Simulation summary

Compound, Space group, Case, Functional, Remark, Result, observed
beta-Si3N4, P63/m, initial space group P63/m, HSE06, -, computed minimum direct energy gap 5.936 eV, "Si3N4 (γ, spinel, Fd-3m): band gap 5.05 eV (direct)"
perovskite KNiF3, -, -, PBE, not the ground state, largest on-site spin moment 1.682 Bohr magnetons, "ordered moment 1.9 μB (perovskite, for Ni, neutron diffraction)"
LiInW2O8, C2/c, "[100], [010] shear strain component = +4.5%", HSE06@PBE, -, computed minimum direct energy gap 5.027 eV, -
Zr5C2N3, C2/m, -, r²SCAN, -, "near-Fermi-level density of states (DOS, window half-width ≈ 0.2 eV) 0.237 states/eV per atom", -
Y3Ni13B2, P6/mmm, -, PBEsol, -, magnetization M 0.05 Bohr magnetons per atom, "Y3Ni13B2 (phase not stated): saturation moment per atom 0.0139 μB (5 K, in 5 T, weak ferromagnetism)"
BiInSe2Te, R3m, -, PBE+D3(BJ), -, hole effective mass (harmonic mean over directions) 0.313 mₑ, -
CdHgZnSe3, P3m1, on the lattice of CdHgZnS3, PBE+D3(BJ), -, computed E_gap 0.39 eV, -
SnGeSi2O8, Imm2, "uniaxial ε_[010] = +1.5%, ε_⊥ = 0", r²SCAN, -, "hole effective mass (harmonic mean over directions) 1.396 mₑ; E(ε) − E(0) 2.747 meV per atom; uniaxial stress (+ tensile, − compressive) 6.833 GPa", -